First-principles data

Au4NI (No. 119), (100) slab, 7.2 Å slab by r2SCAN -> mean distance to the nearest neighbour 2.174 Å, distance between the film's outermost nuclei 7.249 Å, shortest distance between two atoms 2.049 Å